{"formula": "InV₂Hf", "sg": "#123", "case": "same cell size and shape as HfZr₂In", "xc": "OFR2", "computed band gap Eg [eV]": 0.00}
{"formula": "Cu₂LuLaO₅", "sg": "#8", "case": "+3.6% strain applied along the [010] axis", "xc": "r²SCAN", "V/N [Å^3/atom]": 13.1}
{"formula": "WNiP₂", "sg": "#194", "xc": "r²SCAN", "V/N [Å^3/atom]": 13.4}
{"formula": "Ti2Cr", "sg": "I4/mmm", "xc": "LDA (VWN)", "DOS near EF (about ±0.2 eV) [states/eV per atom]": 1.776, "average vF [10⁵ m/s]": 2.357}
{"formula": "Zn₅Cd₂S₅Se₂", "sg": "#160", "xc": "AM05", "remark": "doubtful: it includes the strain energy of another functional's geometry", "heat of formation [eV atom⁻¹]": -0.64}
{"formula": "La2Ir3RhGe4", "sg": "P-4m2", "case": "at 20 GPa", "xc": "r²SCAN", "remark": "doubtful", "RI at 589 nm": 2.937}
{"formula": "Pb₅Mg₂Se₂Te₅", "sg": "#160", "xc": "r²SCAN", "V/N [Å^3/atom]": 39.7}
{"formula": "CdKCO₃Cl", "sg": "#187", "xc": "SevenNet-l3i5+D3(BJ) (machine-learned potential)", "heat of formation [eV atom⁻¹]": -1.56}
{"formula": "Sn₂NiLa", "sg": "#63", "case": "under biaxial strain of +0.8% in the (001) plane", "xc": "GGA-PBEsol", "V/N [Å^3/atom]": 23.1}
{"formula": "Al₃Au₅", "sg": "#123", "xc": "MACE-MPA-0 (machine-learned potential)", "arithmetic mean of the Voigt and Reuss shear moduli [GPa]": 25.92, "Hill-averaged Young's modulus [GPa]": 73.05, "elastic stiffness constant C11 [GPa]": 151.1, "elastic stiffness constant C12 [GPa]": 115.1, "elastic stiffness constant C13 [GPa]": 123.5, "elastic stiffness constant C33 [GPa]": 193.0}
{"formula": "PtPbO₃", "sg": "#63", "xc": "r2SCANh", "computed band gap Eg [eV]": 1.16}
{"formula": "Ti4Ir2Si3Ge", "sg": "Immm", "xc": "HSE", "computed band gap Eg [eV]": 0.00}
{"formula": "MgY2Se4", "sg": "I-4", "xc": "r²SCAN", "arithmetic mean of the Voigt and Reuss shear moduli [GPa]": 4.65, "Hill-averaged Young's modulus [GPa]": 13.00, "elastic stiffness constant C11 [GPa]": 22.03, "elastic stiffness constant C12 [GPa]": 20.81, "elastic stiffness constant C13 [GPa]": 17.96}
{"formula": "Cu₃NiPt₄", "sg": "#123", "xc": "MVS", "DOS near EF (about ±0.2 eV) [states/eV per atom]": 0.641, "near-EF spin polarization [%]": -41.36, "maximum local spin moment [Bohr magnetons]": 0.968}
{"formula": "Ba3HfTiMnO9", "sg": "P3m1", "xc": "LDA", "remark": "doubtful: it includes the strain energy of another functional's geometry", "heat of formation [eV atom⁻¹]": -3.23}
{"formula": "AlBNSb", "sg": "#156", "xc": "HLE17", "DOS near EF (about ±0.4 eV) [states/eV per atom]": 0.236}